First-principles data

According to r2SCAN+U, LiTlNiF6 [P42nm] has a mean atomic volume of 12.3 Å3/atom.
At the r2SCAN+rVV10 level, Ba2RhSbN [P4/mmm] shows an occupation n_5p per Ba atom of 6.0, a centre of gravity of the occupied Ba 5p states with respect to the Fermi energy of -13.37 eV, an occupation n_4d per Rh atom of 7.9, a centre of gravity of the occupied Rh 4d states with respect to the Fermi energy of -2.21 eV, an occupation n_5s per Sb atom of 1.8 and a centre of gravity of the occupied Sb 5s states with respect to the Fermi energy of -8.39 eV.
According to DFT (r2SCAN), CaMgPd [Pnma] has an unscreened Drude plasma energy of 4.57 eV, a lowest unscreened intraband plasma energy over electric-field directions of 4.21 eV, a lowest plasmon energy ħω_pl of 7.30 eV, a negative of the ratio of the real to the imaginary part of the permittivity at 633 nm of 1.2, an α_s (opaque sample) of 30 % and a luminous transmittance T_lum for a 10 nm thin film of 40 %.
At the r2SCAN + SOC level, Cs4AuI2Cl [P2/m] shows a valence-band spin-splitting energy of 0.00 meV, a valence-band spin-splitting strength α_v of 0.00 eV Å, a conduction-electron spin splitting of 0.00 meV and a spin-splitting coefficient α for conduction electrons of 0.00 eV Å.
At the r2SCAN+U level, ZnNiFeF6 [P42nm] shows an occupation n_3d per Zn atom of 10, an occupied Zn 3d band center relative to the valence band maximum of -5.44 eV, an occupation n_3d per Ni atom of 8.1, an occupied Ni 3d band center relative to the valence band maximum of -3.88 eV, an occupation n_3d per Fe atom of 6.1 and an occupied Fe 3d band center relative to the valence band maximum of -3.26 eV.
At the DFT (r2SCAN) level, Sc6PtAs2 [P-62m] shows an occupation n_4p per As atom of 4.1 and a centre of gravity of the occupied As 4p states with respect to the Fermi energy of -3.70 eV.
According to r2SCAN+U, Na2NiV2O4F6·2H2O [P21/c] has a mean atomic volume of 10.4 Å3/atom.
At the DFT (r2SCAN) level, YZrCo2 [P4/mmm] (remark: metallic, and in good metals electrons carry most of the heat) shows a B/G of 1.70, a speed of longitudinal sound waves of 5.09 km s⁻¹, a shear sound velocity of 2.92 km s⁻¹, an average acoustic velocity of 3.25 km s⁻¹, a Debye temperature of 369 K and a minimal lattice thermal conductivity (k_min) of 0.89 W/m-K.
According to DFT (r2SCAN), Ba7AgAu4 [Cm] has a N_5d(E_F) of Ba in states/(eV·Ba atom) of 0.74, a N_4d(E_F) of Ag in states/(eV·Ag atom) of 0.018 and a N_5d(E_F) of Au in states/(eV·Au atom) of 0.022.
According to r2SCAN+rVV10, BaBi2Sb [C2/m] has a spectral reflectance R(λ) at 450 nm of 55 %, a spectral reflectance R(λ) at 550 nm of 53 %, a spectral reflectance R(λ) at 633 nm of 55 % and a spectral reflectance R(λ) at 650 nm of 56 %.
According to DFT (r2SCAN), CaEuNCl [R3m] has an electric field gradient V_zz at Ca of 1.38 ×10²¹ V/m², a Ca-site field-gradient asymmetry parameter of 0.00, a size of the Ca NMR quadrupolar coupling C_Q of 1.36 MHz, a highest nuclear quadrupole resonance frequency of calcium of 0.291 MHz, an electric field gradient V_zz at Eu of 3.76 ×10²¹ V/m² and a Eu-site field-gradient asymmetry parameter of 0.00.
At the DFT (r2SCAN) level, Ca3Ag5F12 [P-62m] shows a mean Bader charge on silver atoms of 0.88 e, a mean Bader charge on calcium atoms of 1.67 e and a mean Bader charge on fluorine atoms of -0.79 e.